First-principles data

Within HSE06, Ir2 Ti3 V3 (R32, rhombohedral) is found to have a calculated E$_{gap}$ of 0.00 eV.
Al1 Co1 Ru6 (Pm$\bar{3}$, cubic) was studied in r²SCAN (remark: doubtful), where its net spin moment equals 0.69 μB per atom.